Computed values

* orthorhombic zirconium disilicide (ZrSi2) (space group Cmcm), vacancy-mediated migration of nickel, substitutional on the Si site, bound to V_Si, lattice parameters c < a < b: PBEsol on r²SCAN geometries (remark: not checked against measurements; activation energies built on it missed their lab check) Em along [001] 0.96 eV, upper-bound migration barrier for diffusion in the (010) plane 1.12 eV, upper bound on the barrier to 3D long-range migration, Em 1.82 eV, highest saddle-point energy for solute jumps, relative to the most stable solute–vacancy pair 0.94 eV
* diffusion of the pair of substitutional Cl and a vacancy on Al sites in bulk CsCl-type RhAl: RPBE (remark: not checked against measurements) migration energy barrier 1.99 eV
* trigonal divanadium nitride (V2N) (space group P-31m), vacancy-mediated migration of tantalum, replacing vanadium, with a vanadium-site vacancy as its partner: RPBE on r²SCAN geometries (remark: not checked against measurements; activation energies built on it missed their lab check) migration energy in the (001) plane 2.67 eV, upper bound on the barrier to 3D long-range migration, Em 2.84 eV, highest saddle-point energy for solute jumps, relative to the most stable solute–vacancy pair 2.67 eV
* cubic ruthenium monosilicide (RuSi) (space group Pm-3m), vacancy-mediated migration of beryllium, Si-site substitutional–vacancy pair, vacancy also on the Si site: PBEsol on r²SCAN geometries (remark: not checked against measurements; activation energies built on it missed their lab check) activation energy for migration in three dimensions 2.09 eV, highest saddle-point energy for solute jumps, relative to the most stable solute–vacancy pair 1.40 eV
* IrSi (space group Pnma), Ta migration by the interstitial mechanism, axes b < a < c: optB86b-vdW on r²SCAN geometries (remark: not checked against measurements) Em along [010] 1.53 eV, migration energy in the (100) plane 1.80 eV, activation energy for migration in three dimensions 1.94 eV, dissolution energy of Ta at the rate-limiting saddle point (reference: bulk tantalum) 3.51 eV, ΔE (true interstitial − most stable form, on a host atom's site) 1.06 eV, migration barrier for purely interstitial diffusion, without occupying a host lattice site 0.88 eV